Computed values

Hg3S2Te (C2), ordered, space group P1, 13% unlike pairs; PBEsol+D3(BJ) (remark: doubtful: it includes the strain energy of another functional's geometry); energy relative to the C2 order with 27% unlike pairs 0.006 meV/atom